Calculated properties

- hydroxylated monoclinic ZrO2(-111), with 2.3 terminal OH, 2.3 bridging OH and 2.3 H2O per nm², surface Zr atom (bonded to 7 O; 2.7 Å below the surface's top heavy atom; one of 9 alike): r2SCAN+rVV10 smallest bond length d(Zr–O) 2.03 Å, longest Zr-O bond distance 2.25 Å